First-principles data

| formula | symmetry | case | theory | remark | result |
|---|---|---|---|---|---|
| ferroelectric Pca2_1 Hf<sub>0.5</sub>Zr<sub>0.5</sub>O<sub>2</sub>(001) film sandwiched between Ti-terminated TiN(111) electrodes under short-circuit conditions | - | 8 cation planes thick, ordered alloy, rock-salt TiN strained to fit the film, abrupt single-domain model, polarization counted from cubic fluorite, with Ti in place of all the outermost cations at its top interface, polarized toward the top interface | PBEsol on r2SCAN+rVV10 geometries | not checked against measurements; sensitive to spin; the film became distorted at an interface | through-thickness electric field in the film (positive along P, negative against it) -0.9 MV/cm |
| diamond cubic Si | Fd-3m | S on Si's site next to S on Si's site, in its lowest form at each charge | r²SCAN | - | (+/2+) thermodynamic transition level above the valence band edge 0.44 eV; pressure coefficient of the (+2/+1) charge transition level with respect to the valence band edge -9 meV/GPa; pressure coefficient of the energy separation from the (+2/+1) level up to the CBM -9 meV/GPa |
| cubic cobalt monosilicide | #198 | freestanding 1.1-nm-thick (100)-oriented thin film, 20 at. layers, each face Co/Si-term. and cut 0.87 Å above next Co/Si layer, ordered Cl(ads) on top face, 5.2 at./nm², T = 300 K, I ∥ lower-conductance in-plane <100> | r²SCAN | not checked against measurements; magnetic here, unlike the bulk, perhaps spuriously; functionals differ widely on its moments | ballistic conductance divided by width (G<sub>b</sub>/W) 1.94 G₀/nm; G<sub>ballistic</sub>/A 0.137 ×10¹⁵ S/m²; ballistic conductance per unit area normalised by its bulk value 2.08; conductivity relative to bulk at the same constant relaxation time 1.85; proportion of the ballistic conductance G<sub>bal</sub> in the spin channel with the higher transmission 52 %; G<sub>bal</sub>/G<sub>bal</sub>,clean along the same crystal direction 0.833 |
| otherwise bare Ge(001)-(2×1) | - | reaction I* + H* → HI(g) (recombinative desorption) at the two atoms of one dimer (Ge-I and Ge-H), in-plane supercell area 2.56 nm² | r2SCAN+rVV10 | this method missed its lab check on barriers; a lower path may exist; no saddle was found | E<sub>act</sub> 2.24 eV |
| V_N near the Al<sub>2</sub>O<sub>3</sub>/Al<sub>0.25</sub>Ga<sub>0.75</sub>N(0001) interface | - | 6.1 Å into the Al0.25Ga0.75N from interface 2, the N face, (000-1), of Al0.25Ga0.75N against Al2O3, at a site bonded to 4 Ga, Fermi level at the VBM of Al0.25Ga0.75N, against N2 molecules | r²SCAN | one site in one model; not checked against measurements | formation energy (q = +2) 1.11 eV; formation energy (q = +1) 1.55 eV; formation energy (q = 0) 4.24 eV; formation energy (q = -1) 7.02 eV |
| gaseous As(tBu)Cl2 | - | name: (tert-butyl)dichloroarsine | G0W0@ωB97X-D3(BJ)//ωB97X-D3(BJ) | not checked against measurements | ionization energy of occupied level 15, counted from the highest, degenerate levels grouped 22.8 eV; ionization energy of occupied level 16, counted from the highest, degenerate levels grouped 24.7 eV; ionization energy of occupied level 17, counted from the highest, degenerate levels grouped 25.4 eV; ionization energy of occupied level 18, counted from the highest, degenerate levels grouped 26.3 eV |
| non-crystalline In–Ga–Zn oxide with [In]:[Ga]:[Zn] = 4:1:1 | - | O atom (bonded to 2 In and 1 Ga; 2.60 Å from the defect) at an O vacancy holding two H (charge +2; as one H on metal and a hydroxyl; the missing O was bonded to 3 In and 1 Zn; nearest metals In at 2.1 Å, In at 2.3 Å, Zn at 2.3 Å, In at 2.6 Å and Ga at 3.3 Å) | HSE06 on r2SCAN geometries | such values missed their lab check; a learned potential made the glass | ¹⁷O NMR quadrupolar coupling parameter C_Q 3.50 MHz |
| SiO<sub>2</sub> on polar Al<sub>0.25</sub>Ga<sub>0.75</sub>N surfaces | - | N atom (bonded to 1 Al at 1.79 Å and 3 Ga at 1.88 to 2.24 Å; 2.2 Å from the defect's centre; 1.5 Å into the Al0.25Ga0.75N from the interface at the metal face (0001) of Al0.25Ga0.75N) at a Ga dangling bond (backed by three N) (charge -1; 0.2 Å into the Al0.25Ga0.75N from the interface at the metal face (0001) of Al0.25Ga0.75N) in a stack | PBEsol ΔSCF on HSE06 geometries | atoms' shifts narrowly missed their lab check; one small model of the interface | E<sub>B</sub>(N 1s) − ⟨E<sub>B</sub>⟩(N 1s inside defect-free Al<sub>0.25</sub>Ga<sub>0.75</sub>N) -1.34 eV; initial-state contribution to the N 1s core-level shift relative to the mean line position inside defect-free Al<sub>0.25</sub>Ga<sub>0.75</sub>N -1.34 eV; screening part of ΔBE(N 1s) vs. avg. BE inside defect-free Al<sub>0.25</sub>Ga<sub>0.75</sub>N 0.00 eV |
| non-crystalline In–Ga–Zn oxide with [In]:[Ga]:[Zn] = 1:3:6 | - | H atom (of a hydroxyl; nearest O at 0.985 and 1.96 Å; its O has Ga at 1.88 Å (which has 4 O), Zn at 2.03 Å (4 O)) at interstitial H (charge -1; as a hydroxyl; nearest metals Zn at 2.2 Å, Zn at 2.4 Å, Ga at 2.4 Å, Zn at 2.7 Å and Zn at 2.8 Å) | r²SCAN | such values missed their lab check, which had only other elements; a learned potential made the glass; metals trap two of the electrons, and in HSE06 such forms are almost never as stable as charge +1; includes a lasting rearrangement of the glass | ²H C_Q 0.234 MHz; asymmetry parameter of the nuclear quadrupole interaction 0.01 |
| a free-standing (011) film of 8 cation layers cut from polar orthorhombic (Pca21) ZrO2 | - | polar axis c, with 1 H2O taken up on each face per 38 Å² cell | one-shot HSE06 on r2SCAN+rVV10 orbitals and geometries | not checked against measurements; the bare film is only metastable; it may have no barrier to the lower form; sensitive to the arrangement of H; only metastable | ionisation energy minus that of the adsorbate-free film (taken from the bulk valence band edge, mean of both sides) 0.70 eV |
| MoC | P-6m2 | Ta migration by the interstitial mechanism | r²SCAN | not checked against measurements | energy cost of the true interstitial over the most stable form, where it replaces a host atom on its site 1.26 eV |
| the reaction Ni(CO)4* → Ni(CO)3* + CO* on Ni-terminated δ-Ni2Si(100) (axes b < a < c) precovered with 7.6 H per nm² | - | 1.05 nm² cell | optB88-vdW//rev-vdW-DF2 | the same calculation in rev-vdW-DF2 missed its lab check on clean surfaces' barriers; the layer rearranges into a higher form than its reference, and a lower one may exist; an adsorbed state may be short-lived; it may split as it lands; the barrier may be too high, as the path starts above the reactants' lowest state | barrier height from the adsorbed reactant to the transition state 0.55 eV |
| interstitial O near the interface of SiO2 on Si0.75Ge0.25(110) strained to Si | - | 1.8 Å into the Si0.75Ge0.25 from interface 1, bonded to 2 Si at charge 0, bonded to 2 Si at charge -2 | HSE06 | one site in one model; one charge is only metastable; this method missed its lab check; includes rebonding | mass-weighted distortion ΔQ (0/-2) 12.8 amu^½ Å |
| low quartz (silicon dioxide) | - | nitrogen at the oxygen position neighboring lithium in an interstitial position (N<sub>O</sub>–Li<sub>i</sub>), charge +1, spin 1/2, about C1 symmetry, nucleus: Si with 3 O at 1.59 to 1.64 Å, 1 N at 1.72 Å and 1 Li at 2.58 Å, 1.72 Å from the atom with the most spin | HSE06 | - | integrated spin magnetization in the atom's Voronoi volume 0.006 electrons; s-orbital spin population in the atom's PAW sphere -0.004 electrons; p-projected spin magnetization within the atom's PAW sphere -0.007 electrons; d-orbital spin population in the atom's PAW sphere 0.006 electrons |
| Mn solute at the fcc Ir Σ3 (111)[1-10] STGB (coherent twin) | - | sitting substitutionally on Ir positions, solute excess counted as 5.21 solute atoms per nm² | LDA + Landauer transport | the same calculation in r2SCAN missed its lab check on pure metals' clean boundaries; what a magnetic solute adds depends strongly on the functional; may not be converged | ΔRA relative to the clean boundary 0.179 fΩ m²; areal resistance 0.275 fΩ m²; R̄ 34.6 %; Landauer conductance per unit cross-sectional area 1.258 ×10¹⁵ S/m² |
| NH<sub>2</sub>/NH-terminated β-Si<sub>3</sub>N<sub>4</sub>(0001) (6.0 NH<sub>2</sub> nm⁻², 6.0 NH nm⁻²) | - | band of the rock of NH2 bonded to Si (3 modes per cell) at the reacting site before the step N-H* + Si(nPr)(OMe)3 → N-Si(nPr)(OMe)2* + MeOH, 1.5 nm² per periodic cell | GGA-PBEsol | not checked against measurements | I<sub>IR</sub> per cell (E ⊥ surface) 1.7 km/mol |
| 4H-silicon carbide | - | sulfur at the silicon position (SSi), 4H polytype, charge 0, Cs symmetry, atom: the defect's S, with 3 C as neighbours | r²SCAN | - | Einstein wavenumber ν̃_E in the stiffest direction with the remaining atoms held fixed 452 cm-1; middle principal Einstein frequency of the atom with the rest of the lattice held fixed 451 cm-1; lowest vibrational wavenumber from the single-atom partial Hessian (all other atoms frozen) 313 cm-1 |
| OSG network (SiCOH) of composition Si<sub>30</sub>C<sub>10</sub>O<sub>55</sub>H<sub>30</sub> with a third as many CH3 groups as silicon atoms | - | reaction Si-O + HBr → Si-Br + H-O of one molecule with one Si-O bond, one site selected for low final-state energy, d(Si–O) = 1.63 Å, ∠Si–O–Si = 151°, attacked Si with 3 O and 1 C neighbors, leaving O with 2 Si | r2SCAN on r2SCAN+rVV10 geometries | not checked against measurements; the glass is a bond-switching model | pre-reaction complex (PRC) formation energy from the free gas molecule and the empty glass host 0.35 eV |
| wurtzite ZnO | P63mc | B on O's site, charge +3, B relaxed off the site, like an interstitial beside a vacancy | r2SCAN + T-matrix | not checked against measurements; the defect's scattering is probably a little low; a charged defect's resonance can depend on the cell's size | f<sub>res</sub>,min from the phonon scattering phase shifts, sharp or broad resonance 1.7 THz |
| CH<sub>3</sub>CH<sub>2</sub>OH* dissociating into CH<sub>3</sub>CHOH* and H* on Mo (110) precovered with 1.1 methylbenzene per square nanometre | - | slab cell with a surface area of 1.75 nm² | rev-vdW-DF2 | - | C-H bond length in the transition state (breaking bond) 1.49 angstrom; ν‡ (magnitude of the imaginary frequency, fixed slab) 1041 cm-1; net Bader charge on the adsorbate in the activated complex -0.42 e; zero-point vibrational energy correction to the forward reaction barrier -0.18 eV |
| Si<sub>4</sub>O<sub>5</sub>N<sub>2</sub> film on the Si(001) substrate | - | Si atom (bonded to 4 O at 1.62 to 1.63 Å; 1.8 Å from the defect's centre; 4.2 Å into the amorphous Si4O5N2 from the interface) at an N vacancy (charge 0; spin moment 1 μB; 3.0 Å into the amorphous Si4O5N2 from the interface) in a stack | r2SCAN ΔSCF on HSE06 geometries | atoms' shifts narrowly missed their lab check; one small model of the interface; the mean of any spin-split line; atoms move off their sites; the frozen core made Si's shifts 12% too large in test molecules | ΔE<sub>B</sub>(Si 2p) relative to the same atom in the defect-free system 0.17 eV |
| polar orthorhombic (Pca21) Hf0.25Zr0.75O2 with Ga on 12.5% of the cation sites and compensating vacancies on 3.12% of the O sites | - | stress-free, one quasi-random Zr21Hf7Ga4O62 cell | r2SCAN+rVV10 | the polar phase is strongly distorted | Bader charge of Ga (average) 2.00 e; Bader charge of Zr (average) 2.68 e; Bader charge of Hf (average) 2.72 e; Bader charge of O (average) -1.34 e |
| gallium zinc oxide (amorphous, 5 Ga per 1 Zn) | - | O atom (bonded to 3 Ga; 3.09 Å from the defect) at interstitial H (charge +1; as a hydroxyl; nearest metals Ga at 2.3 Å, Ga at 2.4 Å, Ga at 2.7 Å, Ga at 2.9 Å and Ga at 3.0 Å) | LAK on r2SCAN geometries | such values missed their lab check; a learned potential made the glass | ¹⁷O NMR quadrupolar coupling parameter C_Q 5.74 MHz |
| initially bare InP(110), after adsorbing 10.9 Br per nm² | - | reaction Br(g) → Br(surface), 1.47 nm² cell | HSE06//r2SCAN+rVV10 | r2SCAN+rVV10 missed its lab check on metals; a rebuilt layer, which a real surface needn't reach | coverage-averaged reaction energy, 0 → this coverage -2.32 eV |